{"compound": "Fe3Ni", "space_group": "#194", "method": "r²SCAN", "total magnetic moment per atom [Bohr magnetons per atom]": 2.35}